Computed values

formula  space group  method  net magnetic moment [μB per atom]
NaBeP  #194  r²SCAN+rVV10  0.00